We ran r2SCAN on SrCrO4 (strontium chromate(VI)) in I41/amd and found that its nearest-neighbour Cr–O distance is 1.64 Å and its nearest-neighbour Sr–O distance is 2.54 Å.
When GdSc(BO3)2 in R-3 is calculated with r2SCAN, the nearest-neighbour B–O distance is 1.38 Å, the nearest-neighbour Sc–O distance is 2.12 Å and the nearest-neighbour Gd–O distance is 2.34 Å.